## Li3TlCl6 (R3)
r²SCAN results
formation energy: -1.58 eV/atom

## La2PTe (R-3m)
r2SCAN+rVV10 results
Bader volume averaged over La sites: 23.5 Å³
Bader volume averaged over P sites: 33.2 Å³
Bader volume averaged over Te sites: 41.9 Å³